First-principles data

Q: What does diffusion Monte Carlo on cohesion (with LDA's fixed nodes) give for layered α-LiAlO₂?
A: The DMC cohesive energy is 5.68 eV/atom.

Q: What does diffusion Monte Carlo on cohesion (with LDA's fixed nodes) give for Mg5P8 [C2/m]?
A: The DMC cohesive energy is 3.12 eV/atom.

Task: estimate the diffusion Monte Carlo on cohesion (with LDA's fixed nodes) result for Sr₄CaCl₁₀ [I4/m, No. 87].
Answer: DMC cohesive energy 4.28 eV/atom

Q: What does diffusion Monte Carlo on cohesion (with LDA's fixed nodes) give for Y₂S₃ [R3̄c, No. 167]?
A: The DMC cohesive energy is 5.90 eV/atom.
Measurements on Y2S3 (P21/m) find a cohesive energy of 5.91 eV per atom (heats of formation).

Q: What does diffusion Monte Carlo on cohesion (with LDA's fixed nodes) give for Y₂O₂(O₂) [C2/m, No. 12]?
A: The DMC cohesive energy is 6.47 eV/atom.

Q: What does diffusion Monte Carlo on cohesion (with LDA's fixed nodes) give for chalcopyrite BeSiAs₂?
A: The DMC cohesive energy is 3.77 eV/atom.

Q: What does diffusion Monte Carlo on cohesion (with LDA's fixed nodes) give for chalcopyrite MgSiP₂?
A: The DMC cohesive energy is 3.75 eV/atom.

Q: What does diffusion Monte Carlo on cohesion (with LDA's fixed nodes) give for LiSrAs [Pnma, No. 62]?
A: The DMC cohesive energy is 3.22 eV/atom.

Task: estimate the diffusion Monte Carlo on cohesion (with LDA's fixed nodes) result for Na₆(SO₄)₂ClF [Fm3̄m, No. 225].
Answer: DMC cohesive energy 4.12 eV/atom

Task: estimate the diffusion Monte Carlo on cohesion (with LDA's fixed nodes) result for C₂SF₆ [P2₁/m, No. 11].
Answer: DMC cohesive energy 3.68 eV/atom

Task: estimate the diffusion Monte Carlo on cohesion (with LDA's fixed nodes) result for β-B2O3 [Cmc21].
Answer: DMC cohesive energy 6.71 eV/atom
In the lab, B2O3 (hexagonal, P3121) shows a cohesive energy of 6.4718 eV per atom (0 K).

Q: What does diffusion Monte Carlo on cohesion (with LDA's fixed nodes) give for KPO₃ [Pnma, No. 62]?
A: The DMC cohesive energy is 5.02 eV/atom.

Q: What does diffusion Monte Carlo on cohesion (with LDA's fixed nodes) give for AlSiP [R3m, No. 160]?
A: The DMC cohesive energy is 4.31 eV/atom.

Q: What does diffusion Monte Carlo on cohesion (with LDA's fixed nodes) give for SbHPOBr₃F₆ [Pnma, No. 62]?
A: The DMC cohesive energy is 3.36 eV/atom.

Task: estimate the diffusion Monte Carlo on cohesion (with LDA's fixed nodes) result for Ba₄Sr₂Y₃Sb₃O₁₈ [P1, No. 1].
Answer: DMC cohesive energy 5.745 eV/atom

Q: What does diffusion Monte Carlo on cohesion (with LDA's fixed nodes) give for Rb₂Mg(H₂P₂O₇)₂·2H₂O [P1̄, No. 2]?
A: The DMC cohesive energy is 4.57 eV/atom.